Q: What does CHGNet 0.3.0 (machine-learned potential) give for Ta3SiC4 (P-43m)?
A: The mean atomic volume is 13.3 Å³ per atom.